{"compound": "monoclinic Ni2PtPdCs4H12", "space_group": "C2/m", "method": "HSE06", "remark": "doubtful: it includes the strain energy of another functional's geometry", "excess enthalpy over a mechanical mixture of P-3m1 Cs2PdNiH6 and P-3m1 Cs2PtNiH6 [meV atom⁻¹]": 17.88}